crystal  theory  minimum W-W bond length between adsorbate and surface [angstrom]  nearest surface W distance from adsorbate C [angstrom]  nearest surface W distance from adsorbate O [angstrom]  maximum W-C bond length within the adsorbate [angstrom]  maximum C-O bond length within the adsorbate [angstrom]  d(W–O) in the adsorbate [angstrom]
W(CO)2 on W(110)  rev-vdW-DF2  2.53  2.08  2.06  2.45  1.34  2.02